SrGaGeH [#156], -2% (10-10) biaxial strain by HSE06@PBE → theoretical lowest direct bandgap 0.955 eV
lanthanum yttrium oxide [#156] by PBEsol → average volume per atom 15 Å^3/atom
Ga4Se3S [#160], +0.8% (0001) biaxial strain by PET-OMat-S+D3(BJ) (machine-learned potential) → ΔE vs. the undeformed cell 1.110 meV per atom, mean biaxial stress (tension positive) 0.915 GPa
CrTaS4 [#187] by rev-vdW-DF2 (remark: doubtful: a missing or small moment may come from starting with too little spin, or none) → DOS near E_F (about ±0.2 eV) 0.432 states/eV per atom
CaCuV4O12 [#2] by PET-OMat-S (machine-learned potential) → minimum optical phonon frequency ω_min at the Γ point (imaginary modes negative) 39.18 cm⁻¹
KLaTi2O6 [Pmm2] by r2SCAN → electron band mass 0.65 m_e
Na2MgGeO4 [#12], +3% (001) biaxial strain by PET-OMAD-S (machine-learned potential) → average volume per atom 11 Å^3/atom
BaInCrF7 [#15] by r2SCAN → net magnetic moment μ 0.0 μ_B/atom